Crystal  Symmetry  Theory  Result  observed
Tl6Ba  R-3m  r²SCAN  atomic volume 32.5 Å3/atom  -
rhombohedral lead(II) phosphate  -  r2SCAN, of the electrons alone, at long wavelengths  linear birefringence 0.026; real part of the refractive index 2.080  Pb3(PO4)2 (C2/c): refractive index 1.97
PbSr4O5  I4/m  r²SCAN  net spin moment 0.00 μB per atom  -
Cs2LuBrF4  P4/mmm  r2SCAN+rVV10  atomic volume 24.8 Å3/atom  -
silver metaphosphate  P21/c  r2SCAN+rVV10  formation enthalpy -1.70 eV/atom  -
ZnCuNi  Pmm2  GGA-PBEsol  resistivity ρ at 300 K 4.3 μΩ cm  -
CsIO2F2  Cmcm  r2SCAN+rVV10  atomic volume 23.5 Å3/atom  -
KRbP3  Fmmm  HSE  calculated Eg 1.31 eV  -